{"compound": "HfVSi4", "space_group": "Amm2, orthorhombic", "method": "PET-OMAD-S (machine-learned potential)", "E_form [eV per atom]": -0.52}
{"compound": "GdErV2O8", "space_group": "I-4m2, tetragonal", "method": "MACE-MPA-0 (machine-learned potential)", "V/N [Å³/atom]": 14.0}